DFT results

Task: estimate the r²SCAN result for Sr2PtAuGa4 in No. 38.
Answer: calculated bandgap energy 0.0 eV

Task: estimate the r²SCAN result for Mn2Zn5 in No. 15.
Answer: Zn–Zn nearest-neighbor distance 2.64 Å and dNN(Mn–Zn) 2.68 Å

Q: What does r²SCAN+rVV10 give for LaYSb in I4/mmm?
A: The DOS at EF is 0.76 per eV per atom.

Task: estimate the HSE result for ordered Rb0.5K0.5N3 in No. 97.
Answer: calculated bandgap energy 5.5 eV

Q: What does HSE give for MgNiBr4 in No. 166?
A: The calculated bandgap energy is 3.5 eV.

Q: What does r²SCAN give for the 119Sn Mössbauer spectrum of Hf2Ni2Sn in P42/mnm?
A: The δ(Sn) relative to CaSnO3 or SnO2 is 1.48 mm/s, the electric quadrupole splitting at the tin nucleus is -0.94 mm/s, the electric field gradient Vzz at Sn is 11.3 ×10²¹ V/m² and the Sn-site field-gradient asymmetry parameter is 0.00.

Task: estimate the r²SCAN+rVV10 result for Cs4CeY3S8 in No. 166.
Answer: magnetic moment at the Ce site 0.99 Bohr magnetons

Q: What does r²SCAN+rVV10 give for GdSbBr6 in No. 5?
A: The Bader volume averaged over Gd sites is 17.0 Å3, the Bader volume averaged over Sb sites is 20.2 Å3 and the Bader volume averaged over Br sites is 39.2 Å3.

Task: estimate the r²SCAN+rVV10 result for C15H10F2O in No. 2.
Answer: hole effective mass along the b axis 1.5 m_e and effective hole mass along a direction tilted 6° from the normal to the b–c plane 30 m_e

Q: What does r²SCAN give for Chevrel-phase SmMo6S8?
A: The colour parameter L* is 73, the CIE a* is -1, the b* (CIELAB color) is 4 and the C* value in CIELAB color space is 4.

Q: What does r²SCAN+rVV10 give for Li2Ba4Cd3As6 in No. 63?
A: The calculated smallest valence-to-conduction band separation at the same k-point is 0.69 eV.

Task: estimate the r²SCAN result for Ni3Cu3Zn in No. 176.
Answer: average net Bader charge per Ni atom -0.07 e, average net Bader charge per Cu atom -0.03 e and average net Bader charge per Zn atom 0.29 e